Calculated properties

Task: estimate the HSE12s result for YCo$_{2}$Si$_{2}$ (space group #139) (under an applied pressure of 20 GPa).
Answer: density of states within about 0.2 eV of the Fermi level 0.205 states/eV per atom

Task: estimate the DFT-PBEsol result for Cr$_{3}$Te$_{2}$Se$_{2}$ (space group #12) (ferromagnetically ordered).
Answer: density of states within about 0.4 eV of the Fermi level 0.486 states/eV per atom, spin polarisation near the Fermi level 29.47 % and largest spin moment on one atom 3.126 μB

Q: What does mBEEF give for B2 NiHf (space group #221)?
A: The volume is 15.4 Å³ per atom.

Q: What does optB88-vdW give for LiZrRhPb (space group F-43m)?
A: The formation energy is -0.46 eV per atom.

Task: estimate the DFT-PBEsol result for Y$_{4}$SiGeTe$_{2}$ (space group #65).
Answer: density of states within about 0.4 eV of the Fermi level 0.309 states/eV per atom and energy relative to the P2/m order 77.96 meV/atom

Task: estimate the DFT (LDA) result for Cu$_{2}$CdSiTe$_{4}$ (space group #39).
Answer: volume 27.3 Å³ per atom

Q: What does DFT-PBEsol give for Mo4Cr3WMn4Si4 (space group P-43m)?
A: The density of states within about 0.4 eV of the Fermi level is 0.933 states/eV per atom.

Q: What does DFT-PBEsol give for CeMnCuGe$_{2}$ (space group #119)?
A: The volume is 17.2 Å³ per atom.

Q: What does MS0 give for Sc8Fe3RuPd4 (space group I4/mmm) (+1% uniaxial strain along [001])?
A: The density of states within about 0.4 eV of the Fermi level is 0.319 states/eV per atom.

Task: estimate the PET-OMat-S (machine-learned potential) result for Nb2WAl12 (space group Cm).
Answer: volume 16.8 Å³ per atom

Q: What does PET-MAD-S 1.6 (machine-learned potential) give for Nb$_{4}$O$_{5}$ (space group #137) ((100) biaxial strain, ε = +2.4%)?
A: The energy relative to the unstrained cell is 16.13 meV/atom and the mean in-plane stress, positive in tension is 8.886 GPa.

Q: What does DFT-r2SCAN give for W$_{3}$CrO$_{12}$ (space group #8) ((001) biaxial strain, ε = +2%)?
A: The lattice constant a is 10.88 Å, the lattice constant b is 10.93 Å, the lattice constant c is 3.751 Å, the density is 5.925 g/cm³, the mean distance to the nearest neighbour is 1.761 Å and the shortest distance from W to its first shell of neighbours is 1.746 Å.

Task: estimate the DFT-r2SCAN result for Mg$_{3}$Hg$_{3}$S$_{2}$Te$_{4}$ (space group #156).
Answer: volume 31.0 Å³ per atom

Task: estimate the MACE-MPA-0 (machine-learned potential) result for Ni$_{7}$Pd$_{9}$ (space group #139).
Answer: formation energy 0.03 eV per atom

Q: What does DFT-r2SCAN give for Sc$_{2}$ZrNiCu$_{2}$Al$_{3}$ (space group #38) (+2.25% (100) biaxial strain, out-of-plane dimension fixed)?
A: The density of states within about 0.2 eV of the Fermi level is 0.503 states/eV per atom, the energy relative to the unstrained cell is 11.97 meV/atom and the mean in-plane stress, positive in tension is 5.055 GPa.

Q: What does PET-OMAD-S (machine-learned potential) give for Au$_{4}$Si (space group #87)?
A: The volume is 16.6 Å³ per atom.

Task: estimate the PBEsol+DMFT result for SrRh$_{2}$SiGe (space group #42) (I4mm atomic arrangement).
Answer: largest lasting moment of a d shell in the paramagnet 0.029 μB, largest instantaneous moment of a d shell 1.153 μB and mass enhancement of the quasiparticles 1.042

Task: estimate the DFT-r2SCAN result for Pb$_{2}$Lu$_{2}$O$_{5}$ (space group #123).
Answer: mean electron effective mass 0.28 electron masses

Q: What does DFT-HSE06 give for BaNiGe$_{2}$ (space group #166) (remark: doubtful: it includes the strain energy of another functional's geometry)?
A: The formation energy is -0.52 eV per atom.

Q: What does RPA@r²SCAN give for strontium dichloride (space group #194)?
A: The formation energy is -2.69 eV per atom.
Measurements on SrCl2 (cubic, Fm-3m) find a formation enthalpy of -828.9 kJ/mol (298 K).

Q: What does DFT-r2SCAN give for Zr$_{8}$Nb (space group #139)?
A: The density of states within about 0.2 eV of the Fermi level is 1.577 states/eV per atom.

Q: What does MACE-MPA-0 (machine-learned potential) give for Sr$_{4}$CuAuBi$_{2}$ (space group #123)?
A: The bulk modulus is 27 GPa.

Q: What does WC give for CaMoO$_{3}$ (space group #140)?
A: The density of states within about 0.4 eV of the Fermi level is 0.463 states/eV per atom.

Q: What does DFT-r2SCAN give for NiGeO2 (space group P1)?
A: The formation energy is -1.04 eV per atom.

Q: What does PET-OMat-S (machine-learned potential) give for RhNi$_{5}$Cu$_{4}$ (space group #123)?
A: The formation energy is 0.04 eV per atom.

Q: What does DFT-PBEsol give for Cd$_{3}$HgSe$_{4}$ (space group #6) ((100) biaxial strain, ε = -3.6%)?
A: The energy relative to the unstrained cell is 20.20 meV/atom and the mean in-plane stress, positive in tension is -3.109 GPa.

Q: What does rev-vdW-DF2 give for Ti$_{4}$ZrSe$_{10}$ (space group #164)?
A: The formation energy is -1.18 eV per atom.

Task: estimate the DFT (LDA) result for Xe (space group Im-3m).
Answer: computed band gap 5.80 eV
In the lab, Xe (solid, Fm-3m) shows a band gap of 9.33 eV.

Q: What does vdW-DF2 give for Ta$_{3}$Zr$_{2}$Fe$_{2}$ (space group #12) ((001) biaxial strain, ε = -1.2%)?
A: The computed band gap is 0.00 eV.

Q: What does DFT-r2SCAN give for Sc$_{2}$HfNiCu$_{2}$Al$_{3}$ (space group #38) ((001) biaxial strain, ε = +2.4%)?
A: The lattice constant a is 3.746 Å, the lattice constant b is 12.03 Å, the lattice constant c is 6.617 Å, the density is 5.960 g/cm³, the mean distance to the nearest neighbour is 2.584 Å and the shortest distance from Ni to its first shell of neighbours is 2.483 Å.

Q: What does r²SCAN+D3(BJ) give for WTiMo2S8 (space group Imm2) (+2.4% uniaxial strain along [001])?
A: The lattice constant a is 3.177 Å, the lattice constant b is 24.29 Å, the lattice constant c is 5.714 Å, the density is 5.123 g/cm³, the mean distance to the nearest neighbour is 2.401 Å and the shortest distance from Mo to its first shell of neighbours is 2.405 Å.

Q: What does PET-OMat-S (machine-learned potential) give for V5Au7 (space group C2/m) (remark: without LO-TO splitting)?
A: The highest zone-center phonon frequency is 260 cm⁻¹.